Calculated properties

According to RPBE//r2SCAN+rVV10, the etch step (*O)SiF3 + HF(g) + NH3(g) → *OH + NH3(g) + SiF4(g) (HF breaking the last Si-O back bond, with NH3 as the proton's relay; once the site has reacted with 2 HF) on OH-terminated a-SiO2, 4.1 OH/nm² (site with one Si atom initially bonded to three F (1.57, 1.57, 1.57 Å) and one O (1.59 Å), 1.45 nm² surface cell) (remark: not checked against measurements; a structure isn't fully relaxed; one patch of a glass that a learned potential made; one site of one small amorphous model; the surface is metastable, as it has a lower form) has a reaction energy from the separated reactants to the separated products of -0.32 eV, a reaction energy from the separated reactants to the separated products, at the best site found of -0.27 eV and a ΔE_rxn (separated reactants → adsorbed products, before desorption) of -0.27 eV.